First-principles data

* SnAlV₆ (Pm-3), Si_{Al}, 1 out of 4: r2SCAN meta-GGA unit-cell parameter a 4.850 Å, mean distance between the dopant and its 12 nearest neighbours 2.614 Å, relative change in mean atomic volume -0.689 %
* tantalum (Ta) (Im-3m), Y_{Ta}, doped with 3.12% yttrium: r2SCAN meta-GGA unit-cell parameter a 3.320 Å, mean distance between the dopant and its 8 nearest neighbours 2.963 Å, relative change in mean atomic volume 1.169 %
* cubic BaSnO3 (Pm-3m), P substituting for Sn, 1 in 8: DFT (PBEsol) unit-cell parameter a 4.144 Å, mean distance between the dopant and its 6 nearest neighbours 1.941 Å, relative change in mean atomic volume 1.585 %
* NbMoS2Se2 (P-6m2), W substituting for Mo, 1 in 4: r²SCAN+D3(BJ) unit-cell parameter a 3.320 Å, lattice constant c 12.51 Å, mean distance between the dopant and its 6 nearest neighbours 2.528 Å, relative change in mean atomic volume 0.143 %
* full-Heusler AlFeCo₂, Sn_{Co}, 1 out of 16: r2SCAN meta-GGA unit-cell parameter a 5.735 Å, mean distance between the dopant and its 8 nearest neighbours 2.620 Å, relative change in mean atomic volume 4.105 %
* MgAuCuO4 (Imma), Li substituting for Mg, 1 in 4: r2SCAN meta-GGA unit-cell parameter a 5.412 Å, b-axis length 5.801 Å, lattice constant c 11.81 Å, mean distance between the dopant and its 4 nearest neighbours 1.986 Å, relative change in mean atomic volume -0.630 %
* Cu₄RuNb (F-43m): r2SCAN meta-GGA unit-cell parameter a 6.714 Å
* Mg2Sn2P3As (C2), Si substituting for P (site 1 of 2), 1 in 12: r2SCAN meta-GGA unit-cell parameter a 13.11 Å, b-axis length 5.973 Å, lattice constant c 5.952 Å, mean distance between the dopant and its 4 nearest neighbours 2.627 Å, relative change in mean atomic volume 0.809 %
* At, Te substituting for At in a sheet, 1 in 32: r2SCAN meta-GGA (remark: doubtful: the cells may differ in a second way, such as a distortion that only some of them made, so their differences needn't come from the stated change) unit-cell parameter a 4.659 Å, b-axis length 10.37 Å, mean distance between the dopant and its 4 nearest neighbours 3.316 Å, ΔA_atom/A_atom 3.378 %
* CuScY (I4mm): r2SCAN meta-GGA unit-cell parameter a 3.351 Å, lattice constant c 12.02 Å, ρ 4.856 g/cm³, mean NN distance 2.843 Å, shortest interatomic distance 2.750 Å
* V₂TiBaO₈ (C2/m): r2SCAN meta-GGA unit-cell parameter a 8.732 Å, b-axis length 5.575 Å, lattice constant c 7.582 Å
* CaSnO3 (R-3), Pt substituting for Sn, 1 in 8: HSE06 hybrid DFT unit-cell parameter a 5.480 Å, lattice constant c 15.29 Å, mean distance between the dopant and its 6 nearest neighbours 2.025 Å, relative change in mean atomic volume -0.673 %
* AgGaAl5 (P4/mmm): r2SCAN meta-GGA unit-cell parameter a 3.950 Å, lattice constant c 7.825 Å
* AlGa₂P₂As (P3m1): r2SCAN meta-GGA unit-cell parameter a 3.908 Å, lattice constant c 19.15 Å
* CaRh2GeP (I4mm), In substituting for Ge, 11.1% In: r2SCAN meta-GGA unit-cell parameter a 4.062 Å, lattice constant c 10.28 Å, mean distance between the dopant and its 5 nearest neighbours 2.618 Å, relative change in mean atomic volume 1.290 %
* CuPdRhTi (Pmmm): r2SCAN meta-GGA unit-cell parameter a 3.497 Å, b-axis length 3.847 Å, lattice constant c 4.071 Å